the reaction Rh(PF3)* → Rh* + PF3* on Al/Rh-terminated RhAl(110) precovered with 11.9 Al per nm², 1.01 nm² cell by rev-vdW-DF2 (remark: this method puts whole depositions too far uphill) => energy of reaction with all species adsorbed separately 0.47 eV
rock salt Zn0.67Mg0.33O with Se on 8.33% of the anion sites, stress-free, one quasi-random Zn32Mg16O44Se4 cell by HSE06 on r2SCAN+rVV10 geometries (remark: this method missed its lab check) => calculated VBM–CBM gap (counting any defect levels) 2.55 eV
α-As2Se3, Mn interstitial (Mn_i), with the pure elements as reservoirs by HSE06 hybrid DFT (remark: a lower state may be missing; a hybrid suits this metal reservoir poorly; not checked against measurements) => ΔH_f (E_F = E_VBM + E_g/2) -0.92 eV, most stable charge state with the Fermi level at midgap 2 e, formation energy at the VBM for charge state +2 -2.96 eV, formation energy at the VBM for charge state 0 0.07 eV, formation energy at the VBM for charge state -1 1.76 eV, formation energy at the VBM for charge state -2 3.48 eV
near-interface V_O plus F for Al2O3 on As-terminated In0.5Ga0.5As(001), 2.8 Å into the amorphous Al2O3 from interface 1, the upper As-terminated (001) face of In0.5Ga0.5As against Al2O3 by HISS (remark: one site in one model; not checked against measurements) => energy change upon passivation, with atoms supplied by or released as F2 molecules and the Fermi energy at the center of the In0.5Ga0.5As bandgap (negative when exothermic) -5.49 eV, passivation energy ΔE_pass with HF as precursor and 1/2 H2 as by-product (negative = exothermic), E_F at midgap of In0.5Ga0.5As -2.45 eV
step Si3H8* → SiH3SiHSiH3* + H* on Cl-precovered CsCl-type RuSi(110) (Ru/Si termination, 7.2 Cl nm⁻²), 0.97 nm² cell by harmonic transition-state theory on RPBE//rev-vdW-DF2 (remark: the surface itself rearranges; the layer rearranges into a higher form than its reference, and a lower one may exist; an adsorbate has partly split; an adsorbed state may be short-lived; the barrier may be too high, as the path starts above the reactants' lowest state) => base-10 logarithm of the per-site reverse rate constant in s⁻¹ at 300 °C and unit coverages 5.1
gas-phase dissociative ionization e⁻ + RhCp(vtms)(CO) → RhCp(vtms) + CO⁺ + 2 e⁻, vtms: vinyltrimethylsilane by r2SCAN-D4//ωB97X-D3(BJ) (remark: not checked against measurements) => 0 K thermochemical limit for the reaction 15.85 eV
freestanding monolayer h-BN, one impact of a neutral 50 eV Ar atom, incident at 75° from the normal, on a line that passes 1.94 Å from N at the top and 1.56 Å from B at the top, slab at 0 K, depths below the host's highest atom, negative above it by r2SCAN molecular dynamics (remark: one trajectory, not a mean) => total kinetic energy of the slab atoms after 0.8 fs 0.00 eV, total kinetic energy of the slab atoms after 5 fs 0.00 eV, total kinetic energy of the slab atoms after 9.2 fs 0.00 eV, total kinetic energy of the slab atoms after 13.4 fs 0.00 eV, total kinetic energy of the slab atoms after 17.6 fs 0.00 eV, total kinetic energy of the slab atoms after 21.8 fs 0.01 eV
interstitial O near the interface of Al2SiO5 on GaN(0001), 1.3 Å into the GaN from interface 2, the N face, (000-1), of GaN against Al2SiO5, bonded to 4 Ga at charge +2, bonded to 3 Ga at charge -2 by HISS (remark: one site in one model; includes a wider rearrangement of the stack; the same calculation in HSE06 missed its lab check) => effective correlation energy U for defect charge q = 0 1.65 eV, effective correlation energy U for defect charge q = -1 -0.27 eV
hydroxylated m-HfO2(001) at a bridging OH coverage of 7.6 nm⁻², surface Hf atom (bonded to 6 O, and to N of the adsorbate; 1.0 Å below the adsorbate-free surface's top heavy atom) beside reacted ZrCp(NMe2)3 (turned into C11H24N3Zr (with H from the slab, on Hf and O)), coverage 0.95 per nm² by r2SCAN ΔSCF on r2SCAN+rVV10 geometries (remark: its lab check passed, but had no case like this; its calibration, in a metal, may not carry over; other products may be lower; less sure for a transition metal in a compound) => Hf 4f7/2 core-level binding energy (CLBE, from the surface's pre-adsorption vacuum level, aligned to one measured peak) 21.53 eV
a shorted capacitor of wurtzite AlN (0001) between Ti-ended TiN(111) electrodes, 8 cation planes thick, rock-salt TiN strained to fit the film, abrupt single-domain model, with 2/3 N added for each outermost cation at its top interface, polarized toward the top interface by TASK on r2SCAN+rVV10 geometries (remark: the same calculation in HSE06 missed its lab check) => electron barrier height for polarization directed away from the interface 2.73 eV, electron SBH at the interface on the head side of the polarization vector 3.70 eV, Schottky barrier for holes Φ_Bp (P away from the contact) 3.30 eV, depth of the valence-band maximum below the electrode Fermi level (P toward the interface) 2.33 eV
Ir(111) (clean), band of the symmetric C-H stretch of CH3 bonded to C (one mode per cell) at the reacting site after the step Ru(EtCp)2 → C14H17Ru* + H* (Ru(EtCp)2 dissociates at a C-H bond of an ethyl's CH3), 1.0 nm² cell by rev-vdW-DF2 (remark: not checked against measurements; the product may have lower forms) => infrared intensity I_⊥ (per cell, field perpendicular to the surface plane) 3.5 km/mol
hexagonal La2O3, La-site Sn (Sn_La), charge -2, spin 1/2, about C1 symmetry by PBEsol on HSE06 geometries (remark: this charge is never the stable one) => total spin-up minus spin-down population of the La atoms 0.24 electrons, total spin-up minus spin-down population of the O atoms 0.41 electrons, total spin-up minus spin-down population of the Sn atoms 0.35 electrons
HfSiO4 in I41/amd, Al on Si's site next to Si on Hf's site, charge 0, spin 1/2, about C1 symmetry by DD-PBE0 on HSE06 geometries (remark: a lower, rearranged state exists) => total spin-up minus spin-down population of the Al atoms 0.00 electrons, total spin-up minus spin-down population of the Hf atoms 0.00 electrons, total spin-up minus spin-down population of the O atoms 1.02 electrons, total spin-up minus spin-down population of the Si atoms -0.01 electrons
amorphous In-Ga-Zn oxide (In:Ga:Zn = 3:1:1), O atom (neighbours Ga at 1.80 Å (which has 4 O), In at 2.04 Å (5 O), In at 2.32 Å (6 O); 3.34 Å from the defect) at an O vacancy holding one H (charge -1; as H on metal; the missing O was bonded to 2 In and 2 Zn; nearest metals Zn at 1.7 Å, In at 2.2 Å, Zn at 2.3 Å, In at 2.6 Å and Zn at 3.7 Å) by LAK on r2SCAN geometries (remark: such values missed their lab check; a learned potential made the glass; it may ionize in a larger cell; metals trap two of the electrons, and in HSE06 such forms are almost never as stable as charge +1) => NQCC C_Q for ¹⁷O -4.09 MHz, asymmetry parameter η of the electric field gradient tensor 0.74
low-cristobalite SiO2 (101) facet terminated by single silanols at 4.9/nm², O atom (in a molecule with no bond to the surface; bonded to P; accepting 2 H bonds from O) of intact adsorbed PO(OMe)3, coverage 0.61 per nm² by PBEsol ΔSCF on r2SCAN+rVV10 geometries (remark: its lab check passed, but had no case like this) => O 1s core-level binding energy (CLBE, from the surface's pre-adsorption vacuum level, aligned to one measured peak) 537.61 eV, O 1s chemical shift referenced to the substrate's own O 1s line -0.34 eV
thermal ALD of Ni2Al3 on Al-terminated Ni2Al3(10-11) from Ni(acac)2, then Al(N(CH3)2)3, then H2, doses: 10 Pa for 2 s then 100 Pa for 10 s then 100 Pa for 10 s, with 5 s purges, acac: acetylacetonate by a mean-field microkinetic model on r2SCAN+rVV10//rev-vdW-DF2 (worse than guessing on published processes) (remark: this model missed its lab check; the precursor already loosens a ligand as it lands; the model has no sink for the precursor's carbon, so any that stays limits growth; saturation is unsure, as dense layers rebuild the surface; no growth of Ni2Al3, with solid Al2O3 favoured; that may be false, as this functional puts deposition too far uphill) => net growth per cycle (GPC) of Al at 100 °C 0.00 atoms/nm², net growth per cycle (GPC) of Ni at 100 °C 0.00 atoms/nm², net growth per cycle (GPC) of Al at 400 °C 0.23 atoms/nm², net growth per cycle (GPC) of Ni at 400 °C 0.00 atoms/nm²
wurtzite GaN in P63mc, Ge–Mn complex (Ge_Ga–Mn_Ga), net spin 3 μB at charge +2 and 4 μB at charge +1 by r2SCAN meta-GGA (remark: the pair isn't bound at some charges; such energies were too low in their lab check) => vertical photoluminescence energy for electron capture at charge +2 1.35 eV, vertical photoionisation energy for hole release from charge state +2 1.02 eV
O-site N near the a-HfO2/a-In3GaZn2O8 interface, 0.5 Å into the amorphous In3GaZn2O8 from interface 1, at a site bonded to 1 Ga + 1 Hf + 1 Zn by HISS (remark: one site in one model; a metastable level in HSE06; the same calculation in HSE06 missed its lab check) => E_t − E_v (+1/0), a-In3GaZn2O8 1.70 eV
2H-MoS2 in P63/mmc, F–P complex (F_S–P_S), 2H polytype, at the measured lattice, charge 0, atom: F with 3 Mo at 2.20 to 2.23 Å and 1 S at 2.80 Å, part of the defect by r2SCAN meta-GGA => F Bader charge q (ground state) -0.71 e
gaseous GaCl2(OPh), name: dichloro(phenoxo)gallium by G0W0@ωB97X-D3(BJ)//ωB97X-D3(BJ) (remark: not checked against measurements) => binding energy of occupied level 26 counted down from the HOMO, degenerate levels counted once 28.1 eV, binding energy of occupied level 27 counted down from the HOMO, degenerate levels counted once 31.7 eV
amorphous In-Ga oxide (In:Ga = 1:1), Ga atom (with a share of the trapped electrons; neighbours O at 1.87, 1.95 and 1.96 Å; nearest metal In at 3.06 Å; 1.57 Å from the defect) at an O vacancy (charge 0; the missing O was bonded to 3 In and 1 Ga; nearest metals Ga at 1.6 Å, In at 2.1 Å, In at 2.3 Å, In at 2.6 Å and In at 3.2 Å) by LAK on r2SCAN geometries (remark: such values missed their lab check; a learned potential made the glass; the sign means little, as η is near 1) => ⁷¹Ga quadrupolar coupling constant C_Q -11.0 MHz, asymmetry parameter η of the electric field gradient tensor 0.89
AlN(10-10) surface with each top-layer Al capped by one NH2 and each top-layer N by one H, band of the torsion of NH2 bonded to Al (mixed with the wag of NH2 bonded to Al; rock of NH2 bonded to Al; one mode per cell) at the reacting site before the step N-H* + HfCl4 → N-HfCl3* + HCl, 0.9 nm² cell by r2SCAN+rVV10 (remark: less sure, as it couples to atoms that were held) => share of the assigned vibration in the band 35 %
slab of Al0.25Ga0.75N with Si3N4-covered polar faces, N dangling bond (backed by three Ga) (charge 0; spin moment 1 μB; 1.0 Å into the Al0.25Ga0.75N from the interface at the N face (000-1) of Al0.25Ga0.75N; nearest its centre are N at 0.0 Å, Ga at 1.9 Å and Ga at 1.9 Å) in a stack by PBEsol on HSE06 geometries (remark: atoms' shifts narrowly missed their lab check; one small model of the interface) => defect-induced N 1s BE shift without final-state effects (one atom 3.1 Å from the defect center, higher signed value of the 2 site types there) 0.25 eV, defect-induced ΔE_B(N 1s) (initial state, averaged over 3 atoms 3.2 Å from the defect center, lower of 2 distinct values there) -0.06 eV, defect-induced N 1s BE shift without final-state effects (one atom 3.2 Å from the defect center, higher signed value of the 2 site types there) 0.06 eV, mean initial-state N 1s core-level shift (CLS) in binding energy due to the defect for 2 atoms at 3.3 Å from its centre -0.06 eV
Mn-decorated (21-31) twin boundary of hcp-Ru, substituting for Ru, 3.21 solute atoms per nm² by PBEsol + Landauer transport (remark: the same calculation in r2SCAN missed its lab check on pure metals' clean boundaries; the functionals differ widely on the added resistance; what a magnetic solute adds depends strongly on the functional; may not be converged) => spin-up channel area-specific resistance 1.56 fΩ m², spin-down areal resistance 1.70 fΩ m²